Calculated properties

PBEsol run on SrF2 (Pnma), O substituting for F (3-fold site), 1 in 16 finished: M_tot per cell = 1 μ_B, maximum atom-resolved spin moment = 0.709 μ_B
HSE06 run on ordered AlP0.5As0.5 (#115), neutral Vac_P center, 64-atom supercell finished: M_tot per cell = 1 μ_B
LDA run on CrSe2 (#194), I_Se center, +1% equibiaxial strain parallel to (0001), I doping level 25% finished: M_tot per cell = 1.031 μ_B, maximum atom-resolved spin moment = 0.943 μ_B
PBE run on lithium niobate-type TiFeO3, Ni_Fe center, 1/8 substitution (remark: doubtful: the moment doesn't fit the electron count, so bands are partly filled on this k-mesh) finished: M_tot per cell = 2.272 μ_B, maximum atom-resolved spin moment = 3.307 μ_B
PBEsol run on KYOS (Pmm2), neutral Y-on-K antisite, 32-atom cell (remark: doubtful) finished: M_tot per cell = 1.926 μ_B, maximum atom-resolved spin moment = 0.355 μ_B
revPBE run on CuCrS2 (R3m), neutral Cu-on-Cr antisite, 28-atom cell finished: M_tot per cell = 16.05 μ_B, maximum atom-resolved spin moment = 2.832 μ_B
HSE06 run on Fe3P (I-4), S substituting for P, 12.5% S finished: M_tot per cell = 64.4 μ_B, maximum atom-resolved spin moment = 3.082 μ_B
LDA run on ordered CdSe0.5Te0.5 (#160), Sb_Se center, 1/7 substitution (remark: doubtful: the moment doesn't fit the electron count, so bands are partly filled on this k-mesh) finished: M_tot per cell = 0.778 μ_B, maximum atom-resolved spin moment = 0.136 μ_B
BLYP run on NiFeSb (R3m), neutral Sb vacancy, 24-atom cell (remark: doubtful) finished: M_tot per cell = 0.130 μ_B, maximum atom-resolved spin moment = 2.997 μ_B
PBEsol run on MgCr2O4 (#141), Zn_Mg center, 1/4 substitution finished: M_tot per cell = 0.001 μ_B, maximum atom-resolved spin moment = 2.703 μ_B
PBE run on zinc-blende AlP (F-43m), neutral Al-on-P antisite, 54-atom cell finished: M_tot per cell = 2 μ_B, maximum atom-resolved spin moment = 0.265 μ_B
LDA run on spinel CdCr2Se4, neutral Cd_Cr center, 28-atom supercell finished: M_tot per cell = 20 μ_B, maximum atom-resolved spin moment = 2.772 μ_B
PBEsol run on ScInGa2O6 (#146), N_O center (site 2 of 2), doped with 8.33% nitrogen finished: M_tot per cell = 0.998 μ_B, maximum atom-resolved spin moment = 0.510 μ_B
r2SCAN+rVV10 run on willemite-II Si3N4 (I-43d), In substituting for Si, 1 in 12 finished: M_tot per cell = 1 μ_B, maximum atom-resolved spin moment = 0.090 μ_B
PBEsol run on TiSi2O6 (#5), Ag_Ti center, 1/4 substitution finished: M_tot per cell = 1 μ_B, maximum atom-resolved spin moment = 0.142 μ_B
PBEsol run on YLuTa2O8 (C2), W substituting for Ta (site 1 of 2), 1 in 4 finished: M_tot per cell = 0.999 μ_B, maximum atom-resolved spin moment = 0.692 μ_B
PBE run on BC8, sheet, far pair (remark: doubtful) finished: M_tot per cell = 0.220 μ_B, maximum atom-resolved spin moment = 0.016 μ_B, pair association energy (negative favors association) = 0.283 eV
LDA run on HfZrGe2O8 (#119), Sb_Ge center (site 1 of 2), 1/6 substitution (remark: doubtful) finished: M_tot per cell = 0.029 μ_B, maximum atom-resolved spin moment = 0.005 μ_B
PBE run on Mo2SSe3 (P3m1), Nb substituting for Mo (next to 6 Se), 25% Nb (remark: doubtful) finished: M_tot per cell = 0.292 μ_B, maximum atom-resolved spin moment = 0.262 μ_B
SCAN run on KIF4 (#69), Se_I center, 1/4 substitution finished: M_tot per cell = 1 μ_B, maximum atom-resolved spin moment = 0.525 μ_B
RPBE run on Ga4GeS8 (C2/m), As substituting for S (next to 2 Ga and 1 Ge), 1 in 24 finished: M_tot per cell = 1 μ_B, maximum atom-resolved spin moment = 0.542 μ_B
PBE run on BaSrRu2O6 (#38), Cl_O center (site 2 of 4), 1/18 substitution (remark: doubtful) finished: M_tot per cell = 4.26 μ_B
PBEsol run on SiGe2N4 (#11), neutral Vac_Si center, 28-atom supercell (remark: doubtful) finished: M_tot per cell = 4 μ_B
PBE run on Li3NbS4 (#215), As_S center, doped with 25% arsenic finished: M_tot per cell = 1 μ_B, maximum atom-resolved spin moment = 0.278 μ_B
PBEsol run on ScBi2FeO6 (R3), Sn substituting for Bi (site 2 of 2), 1 in 6 finished: M_tot per cell = 14 μ_B, maximum atom-resolved spin moment = 3.882 μ_B
PBEsol0 run on w-BN (P63mc), Zn substituting for B, 1 in 18 (remark: doubtful) finished: M_tot per cell = 0.500 μ_B, maximum atom-resolved spin moment = 0.094 μ_B
PBEsol run on Cs2PtIBr3 (Amm2), S substituting for I, 1 in 4 finished: M_tot per cell = 1 μ_B, maximum atom-resolved spin moment = 0.313 μ_B
PBEsol+D3(BJ) run on InGaSe2 (R3m), Pb substituting for In, 1 in 7 (remark: doubtful) finished: M_tot per cell = 0.275 μ_B, maximum atom-resolved spin moment = 0.039 μ_B
r2SCAN+rVV10 run on AlPS2Se2 (#81), neutral Vac_P center, 24-atom supercell (remark: doubtful) finished: M_tot per cell = 0.999 μ_B
PBE+D4 run on InGa3Se3S (P3m1), neutral H interstitial, 32-atom cell (remark: doubtful: the moment doesn't fit the electron count, so bands are partly filled on this k-mesh) finished: M_tot per cell = 0.555 μ_B, maximum atom-resolved spin moment = 0.163 μ_B
PBEsol run on anhydrite (CaSO4) (Cmcm), neutral S vacancy, 36-atom cell finished: M_tot per cell = 6.001 μ_B, maximum atom-resolved spin moment = 1.238 μ_B
PBEsol run on ordered Mg0.125Zn0.875O (#38), N_O center (site 3 of 5), doped with 6.25% nitrogen (remark: doubtful: the moment doesn't fit the electron count, so bands are partly filled on this k-mesh) finished: M_tot per cell = 0.581 μ_B, maximum atom-resolved spin moment = 0.204 μ_B